m-ZrO2, gallium–fluorine complex (Ga_Zr–F_i), charge -1, spin 1/2, about C1 symmetry, nucleus: O with 1 O at 2.07 Å and 3 Zr at 2.22 to 2.27 Å, part of the defect and with the most spin
functional: r2SCAN on HSE06 geometries
remark: this charge is never the stable one
eQV_zz/h at the ¹⁷O nucleus: -8.67 MHz
Voronoi spin population of the atom: 0.596 electrons

vapor-phase ligand metathesis of AlH2F with SiH4 giving AlH3 and SiH3F
functional: ωB97M-V//ωB97X-D3(BJ)
remark: not checked against measurements; the saddle lies below the separated products
enthalpy barrier at 298 K with respect to the free reactants on the singlet potential energy surface: 50.4 kJ/mol

self-trapped holes (a peroxide at charge +2) in amorphous In-Ga oxide (In:Ga = 1:5), on atoms within a few Å of an O site at the top of the valence band, originally bonded to Ga at 1.77 Å, Ga at 1.78 Å
functional: HSE06
remark: a learned potential made the glass; not checked against measurements, and a related check on crystals missed; a single hole may be bound too weakly; one site in one model
correlation energy U: -0.52 eV

Ir (space group Fm-3m), F_Ir–O_Ir defect pair, with both F and O off-center,, 108-site supercell
functional: PBEsol on rescaled r2SCAN geometries
remark: not checked against measurements; may include binding to the vacancies beside the guests; the two sharing one site, which wasn't tried, may be lower; the interaction reaches far, so further shells and periodic images may matter; only an order of magnitude, with no vibrational entropy
equilibrium log₁₀[c_pair/(c_1 c_2)] in dilute solution at 100 °C (c_1 and c_2 for unpaired atoms, all concentrations per host atom): 18.4
equilibrium log₁₀[c_pair/(c_1 c_2)] in dilute solution at 400 °C (c_1 and c_2 for unpaired atoms, all concentrations per host atom): 10.2